First-principles data

| Crystal | Space group | Method | Result |
|---|---|---|---|
| Pt2Be2ZnS5 | No. 44 | HSEsol | computed min. direct gap 2.62 eV; E_hull (compound itself excluded from the hull) 50 meV atom⁻¹ |
| ReNpB4 | No. 55 | r2SCAN | ΔH_f -0.6 eV atom⁻¹ |
| Li3Fe2O5 | C2/m | r2SCAN | V/N 9 A^3/atom |
| NiZnS2 | No. 7 | r²SCAN+rVV10 | computed electronic band gap 0.8 eV |